Crystal; Space group; System; Theory; Workfunction [eV]
TiSi; Cmmm; (010) surface, 8.3 Å film; PBEsol; 3.66
niobium tin sulfide NbSnS4; C2/m; 2D form, 1 layer; optB88-vdW; 6.09